Computed values

CsCl-type PdAl (r2SCAN-optimized geometry) was studied in LAK, where its ballistic conductance per area (across the (001) plane) equals 0.905 ×10¹⁵ S/m², its ballistic conductance per area (across the (110) plane) equals 0.920 ×10¹⁵ S/m² and its ballistic conductance per area (across the (111) plane) equals 0.951 ×10¹⁵ S/m².